DFT results

Ni3CoFe [Cm]
functional: RPA@PBEsol
remark: doubtful: it includes the strain energy of another functional's geometry
excess enthalpy over a mechanical mixture of C2/m Fe2Ni3 and C2/m Co2Ni3: -10.76 meV/atom